According to PBE+D3(BJ), ordered Hf₀.₇₅Zr₀.₂₅S₁.₅Se₀.₅ [Pm] (+4.5% biaxial strain in the (001) plane, other dimensions held) has a mean distance to the nearest neighbour of 2.598 Å, a shortest distance from Zr to its first shell of neighbours of 2.578 Å and a longest distance from Zr to its first shell of neighbours of 2.724 Å.
At the PBE+D3(BJ) level, TaMoS₂Se₂ [P6̄m2] (+1.5% shear strain between [11-20] and [1-100]) shows a mean distance to the nearest neighbour of 2.491 Å, a shortest distance from Mo to its first shell of neighbours of 2.523 Å and a longest distance from Mo to its first shell of neighbours of 2.534 Å.
According to GGA-PBEsol, FeMnSr₂O₆ [P4/mmm] (+0.75% shear strain between [110] and [001]) has a mean distance to the nearest neighbour of 2.051 Å, a shortest distance from Mn to its first shell of neighbours of 1.897 Å and a longest distance from Mn to its first shell of neighbours of 1.906 Å.
At the GGA-PBEsol level, hexagonal GaInO₃ (on the lattice of LuGaO3) shows a mean distance to the nearest neighbour of 1.983 Å and a mean distance from the In site to its 6 nearest neighbours of 2.202 Å.
At the GGA-PBEsol level, vacancy-ordered double perovskite rubidium hexachlorotitanate (on the lattice of K2TiCl6) shows a mean distance to the nearest neighbour of 2.577 Å and a mean distance from the Rb site to its 12 nearest neighbours of 3.436 Å.
According to GGA-PBE, molybdenum mononitride [P6₃/mmc] (+3% biaxial strain in the (0001) plane, other dimensions held) has a mean distance to the nearest neighbour of 2.202 Å, a shortest distance from Mo to its first shell of neighbours of 2.186 Å and a longest distance from Mo to its first shell of neighbours of 2.249 Å.
According to r2SCAN meta-GGA, NaSrNbBiO6 [F-43m] (on the lattice of NaBaNbBiO6) has a mean distance to the nearest neighbour of 2.200 Å and a mean distance from the Sr site to its 12 nearest neighbours of 2.961 Å.
At the rev-vdW-DF2 level, molybdenum trioxide [Cmcm] (+2.4% shear strain between [100] and [001]) shows a mean distance to the nearest neighbour of 1.802 Å, a shortest distance from Mo to its first shell of neighbours of 1.679 Å and a longest distance from Mo to its first shell of neighbours of 1.679 Å.
At the GGA-PBE level, CuSn3O4 [P4/mmm] (on the lattice of CdSn3O4) shows a mean distance to the nearest neighbour of 2.154 Å and a mean distance from the Cu site to its 6 nearest neighbours of 2.318 Å.
According to GGA-PBEsol, Si₃N₂P₂ [P2₁/m] (on the lattice of Ge3N2P2) has a mean distance to the nearest neighbour of 1.937 Å and a mean distance from the Si site to its first shell of neighbours of 1.893 Å.
At the GGA-PBE level, AlGaF6 [R-3] (+2.25% biaxial strain in the (0001) plane, other dimensions held) shows a mean distance to the nearest neighbour of 1.843 Å, a shortest distance from Al to its first shell of neighbours of 1.832 Å and a longest distance from Al to its first shell of neighbours of 1.832 Å.
According to r2SCAN meta-GGA, GeSi₁₁ [Cm] (-2.4% biaxial strain in the (001) plane, other dimensions held) has a mean distance to the nearest neighbour of 2.316 Å, a shortest distance from Si to its first shell of neighbours of 2.309 Å and a longest distance from Si to its first shell of neighbours of 2.361 Å.
According to r2SCAN meta-GGA, SrCN2 [R-3m] (on the lattice of CaCN2) has a mean distance to the nearest neighbour of 1.531 Å and a mean distance from the Sr site to its 6 nearest neighbours of 2.471 Å.
According to r2SCAN meta-GGA, L1₁-ordered PtCu (on the lattice of RhPt) has a mean distance to the nearest neighbour of 2.735 Å and a mean distance from the Cu site to its 12 nearest neighbours of 2.741 Å.
According to GGA-PBEsol, a 2D sheet of ReSeTe has a mean distance to the nearest neighbour of 2.562 Å, a height between the outermost atoms of 3.659 Å, a lattice constant a of 3.230 Å, a lattice constant b of 6.102 Å and a mean distance from the Re site to its 6 nearest neighbours of 2.619 Å.
According to PBE+D3(BJ), VHf₃S₈ [P2/m] (+2% uniaxial strain along [010], other dimensions held) has a mean distance to the nearest neighbour of 2.485 Å, a shortest distance from V to its first shell of neighbours of 2.421 Å and a longest distance from V to its first shell of neighbours of 2.432 Å.
According to GGA-PBE, ordered AgTa₀.₅Nb₀.₅O₃ [P4/mmm] (on the lattice of K2TaNbO6) has a mean distance to the nearest neighbour of 2.179 Å and a mean distance from the Ag site to its 12 nearest neighbours of 2.846 Å.
According to GGA-PBE, Mn₂FeCGe [P4/mmm] (on the lattice of FeMn2CSn) has a mean distance to the nearest neighbour of 2.103 Å and a mean distance from the Ge site to its 12 nearest neighbours of 2.747 Å.
At the PBE+D3(BJ) level, HfSTe [P6₃mc] (on the lattice of MoSTe) shows a mean distance to the nearest neighbour of 2.608 Å and a mean distance from the Hf site to its 6 nearest neighbours of 2.680 Å.
According to r2SCAN meta-GGA, In₃Au₂Pd [Cmmm] (-3% biaxial strain in the (100) plane, other dimensions held) has a mean distance to the nearest neighbour of 2.721 Å, a shortest distance from In to its first shell of neighbours of 2.669 Å and a longest distance from In to its first shell of neighbours of 3.211 Å.
At the GGA-PBE level, a sheet of WMoO6 (-3% biaxial strain in its plane) shows a mean distance to the nearest neighbour of 1.787 Å, a height between the outermost atoms of 6.871 Å, a shortest distance from W to its first shell of neighbours of 1.692 Å and a longest distance from W to its first shell of neighbours of 1.907 Å.
According to GGA-PBEsol, a 2D sheet of ZnSiBr₆ has a mean distance to the nearest neighbour of 2.430 Å, a height between the outermost atoms of 2.833 Å, a lattice constant a of 6.358 Å and a mean distance from the Si site to its 6 nearest neighbours of 2.408 Å.
At the GGA-PBEsol level, ZrSe [Fm3̄m] (on the lattice of TbSe) shows a mean distance to the nearest neighbour of 2.870 Å and a mean distance from the Zr site to its 6 nearest neighbours of 2.870 Å.
According to GGA-PBE, a 2D sheet of vanadium diselenide has a mean distance to the nearest neighbour of 2.497 Å, a height between the outermost atoms of 3.158 Å and a mean distance from the Se site to its 3 nearest neighbours of 2.497 Å.